{"compound": "Hf5ZrC2N4", "space_group": "P-3m1", "method": "DFT (PBEsol)", "near-Fermi-level density of states (DOS, window half-width ≈ 0.4 eV) [states/eV per atom]": 0.262}
{"compound": "monoclinic LaYCo4Cd4As4", "space_group": "Pm", "system": "at the lattice parameters of LaYCo4Au4As4", "method": "DFT (PBE)", "near-Fermi-level density of states (DOS, window half-width ≈ 0.4 eV) [states/eV per atom]": 0.630}
{"compound": "ReTe2", "space_group": "Pa-3", "method": "DFT (PBEsol)", "remark": "doubtful", "near-Fermi-level density of states (DOS, window half-width ≈ 0.4 eV) [states/eV per atom]": 0.990}
{"compound": "orthorhombic Ni3Sn2", "system": "ε_biax = +2% in the (001) plane", "method": "DFT (PBEsol)", "near-Fermi-level density of states (DOS, window half-width ≈ 0.4 eV) [states/eV per atom]": 0.559, "total energy per atom referenced to zero strain [meV atom⁻¹]": 9.288, "avg. in-plane stress (+ = tension) [GPa]": 4.883}
{"compound": "monoclinic NbCo4Ni3Si4", "space_group": "Pm", "method": "r2SCAN meta-GGA", "near-Fermi-level density of states (DOS, window half-width ≈ 0.4 eV) [states/eV per atom]": 0.733}
{"compound": "orthorhombic Co2RuO4", "space_group": "Imma", "method": "r2SCAN meta-GGA", "near-Fermi-level density of states (DOS, window half-width ≈ 0.4 eV) [states/eV per atom]": 0.274, "spin polarization near the Fermi level [%]": 39.30, "highest spin moment of any atom [Bohr magnetons]": 2.348}
{"compound": "trigonal Hf3TiAl2C2", "space_group": "P-3m1", "method": "DFT (PBEsol)", "near-Fermi-level density of states (DOS, window half-width ≈ 0.4 eV) [states/eV per atom]": 0.347}
{"compound": "trigonal CuCd5O6", "space_group": "P31m", "method": "PBEsol+D3(BJ)", "remark": "doubtful", "near-Fermi-level density of states (DOS, window half-width ≈ 0.4 eV) [states/eV per atom]": 0.327, "spin polarization near the Fermi level [%]": -64.75}
{"compound": "tetragonal Be12Pt", "space_group": "I4/mmm", "method": "AM05", "near-Fermi-level density of states (DOS, window half-width ≈ 0.4 eV) [states/eV per atom]": 0.148}
{"compound": "InLiO", "space_group": "C2/m", "system": "at 2 GPa", "method": "r2SCAN meta-GGA", "near-Fermi-level density of states (DOS, window half-width ≈ 0.4 eV) [states/eV per atom]": 0.116}
{"compound": "monoclinic Si6C5Ge", "space_group": "Cm", "system": "P = 8 GPa", "method": "DFT (PBE)", "near-Fermi-level density of states (DOS, window half-width ≈ 0.4 eV) [states/eV per atom]": 0.088}
{"compound": "hexagonal FeB2", "space_group": "P6/mmm", "method": "DFT (PBEsol)", "near-Fermi-level density of states (DOS, window half-width ≈ 0.4 eV) [states/eV per atom]": 0.655, "spin polarization near the Fermi level [%]": -37.98, "highest spin moment of any atom [Bohr magnetons]": 0.598}
{"compound": "Mn", "space_group": "P4132", "method": "rSCAN", "near-Fermi-level density of states (DOS, window half-width ≈ 0.4 eV) [states/eV per atom]": 1.422}
{"compound": "Mo3VS2Te6", "space_group": "Pmm2", "system": "+3% biaxial strain in the (010) plane, other dimensions held", "method": "DFT-LDA", "near-Fermi-level density of states (DOS, window half-width ≈ 0.4 eV) [states/eV per atom]": 0.381, "total energy per atom referenced to zero strain [meV atom⁻¹]": 21.89, "avg. in-plane stress (+ = tension) [GPa]": 4.887}
{"compound": "TiIr3O8", "space_group": "P2/m", "system": "+2% uniaxial strain along [001]", "method": "DFT-LDA", "near-Fermi-level density of states (DOS, window half-width ≈ 0.4 eV) [states/eV per atom]": 0.397, "total energy per atom referenced to zero strain [meV atom⁻¹]": 1.220, "axial stress under uniaxial loading (tensile positive) [GPa]": 1.950}
{"compound": "hexagonal Ni4Bi3Sb", "space_group": "P-6m2", "method": "WC", "near-Fermi-level density of states (DOS, window half-width ≈ 0.4 eV) [states/eV per atom]": 0.601}
{"compound": "rhombohedral Zr6TiN7", "space_group": "R-3m", "system": "ε_biax = +1.5% in the (0001) plane", "method": "DFT (PBE)", "near-Fermi-level density of states (DOS, window half-width ≈ 0.4 eV) [states/eV per atom]": 0.337}
{"compound": "hexagonal IrRh2Co9", "space_group": "P-62m", "system": "ε_biax = +2.25% in the (0001) plane", "method": "DFT-LDA", "remark": "doubtful: the average over energy may be far from the value at the Fermi level itself, and can even change the other way", "near-Fermi-level density of states (DOS, window half-width ≈ 0.4 eV) [states/eV per atom]": 1.299}
{"compound": "orthorhombic MnFeNi2", "space_group": "Pmmm", "method": "revPBE", "near-Fermi-level density of states (DOS, window half-width ≈ 0.4 eV) [states/eV per atom]": 0.902, "highest spin moment of any atom [Bohr magnetons]": 2.883}
{"compound": "tetragonal Re2MoO9", "space_group": "I4/mmm", "system": "I4/mmm-ordered, unlike-pair fraction 67%", "method": "DFT-LDA", "near-Fermi-level density of states (DOS, window half-width ≈ 0.4 eV) [states/eV per atom]": 0.178, "total energy with respect to the P4/mmm-ordered phase [meV atom⁻¹]": -11.41}
{"compound": "VSbO2Se2", "space_group": "Cmmm", "method": "DFT (PBE)", "remark": "doubtful: the average over energy may be far from the value at the Fermi level itself, and can even change the other way", "near-Fermi-level density of states (DOS, window half-width ≈ 0.4 eV) [states/eV per atom]": 0.523}
{"compound": "orthorhombic IrNi3Si4", "space_group": "Pmc21", "method": "r2SCAN meta-GGA", "near-Fermi-level density of states (DOS, window half-width ≈ 0.4 eV) [states/eV per atom]": 0.270}
{"compound": "orthorhombic SnPbGeSi", "space_group": "Pmm2", "system": "ε_biax = -3% in the (001) plane", "method": "PW91", "near-Fermi-level density of states (DOS, window half-width ≈ 0.4 eV) [states/eV per atom]": 0.101}
{"compound": "orthorhombic TaNbMo2Al12", "space_group": "Pmmm", "system": "uniaxial strain ∥ [100]: -2.4%", "method": "revTPSS", "near-Fermi-level density of states (DOS, window half-width ≈ 0.4 eV) [states/eV per atom]": 0.351}